Computed values

Formula & Symmetry & Case & Theory & Result \\
\hline
Ge$_{5}$Sn & P3m1 & neutral germanium vacancy (VGe) (site 3 of 5), periodic cell with 24 atoms & DFT (PBE) & N(E) within ~0.4 eV of E$_{F}$ 0.266 states/eV per atom \\
ordered LiTa$_{0.5}$Nb$_{0.5}$O$_{3}$ & R-3 & molybdenum at the niobium position (MoNb), substituted fraction x = 1/4 & DFT (PBE) & a-axis lattice constant 5.203 Å; lattice parameter c 13.85 Å; doped-site bond distance d$_{avg}$, averaged over the 6 nearest neighbours 1.961 Å; volumetric strain based on volume per atom -0.311 % \\
Al$_{2}$CuMn & P4/mmm & nickel at the copper position (NiCu), substituted fraction x = 1/8 & DFT (PBEsol) & energy of substitution -0.9 eV \\
ordered Sn$_{0.5}$Si$_{0.5}$SSe & C2 & bismuth at the silicon position (BiSi), +3% (001) epitaxial strain ({110} in tetragonal indexing), dopant fraction 1/5 & DFT (PBEsol) & energy of substitution 2.3 eV \\